First-principles data

Crystal; Space group; System; Functional; Result
BaPt; P63/mmc; -; r²SCAN; "D_calc 7.20 g/cc; cohesive energy 4.62 eV per atom; N(E_F) 0.732 per eV per atom"
GaAlCl4; I41/a; -; time-dependent LDA; main EELS peak energy (TDDFT) 19.5 eV
BaZnAsF; P4/nmm; -; r²SCAN; "wave-like tunneling fraction of the lattice thermal conductivity at 300 K from the Boltzmann transport equation with r2SCAN 3 %; κ_ph anisotropy (most conductive over least conductive direction) at T = 300 K in r2SCAN 1.4; smallest principal value of the lattice thermal conductivity tensor at 300 K calculated with the r²SCAN functional 3.18 W m-1 K-1; mode-averaged phonon linewidth normalized by frequency at 300 K with the r2SCAN meta-GGA 2.3 %; phonon thermal conductivity κ_ph in the direction where it is highest, from the Boltzmann equation with r2SCAN at 300 K 4.60 W m-1 K-1; mean free path above which phonons carry half of the heat at 300 K (Boltzmann transport, r²SCAN) 23.6 nm"
Ca3Co(CN)3; P63/m; -; HSE; calculated direct band gap 2.02 eV
Rb2Hg3Sn2F12; C2/m; -; r2SCAN+rVV10 with independent particles and HSE06's gap, at long wavelengths; "static birefringence Δn (IPA) 0.424; independent-particle refractive index in the long-wavelength limit 1.81"
Sc2O3; R-3c; -; r²SCAN; net magnetization 0.00 Bohr magnetons per atom
KBa2Ge2Cl; Cmmm; wavelength: 633, thickness: 10; r2SCAN, for the best-conducting or the mean polarisation; "energy of the lowest-lying plasmon mode for the most conducting or the mean polarization 6.18 eV; threshold energy for interband transitions to give ε″ = 1 (most conductive or averaged polarisation) 0.33 eV"
Zr2TiGeO8; Cmm2; -; r²SCAN; enthalpy of formation -3.06 eV per atom